| Crystal | Case | Method | Remark | Adsorption energy of the intact molecule, negative when bound [eV] |
|---|---|---|---|---|
| θ-TaN(0001) with every next-layer N site taken by NH | Mo(CO)6 adsorbed, 0.89 nm² surface unit cell | r2SCAN+rVV10 | not checked against measurements | -0.46 |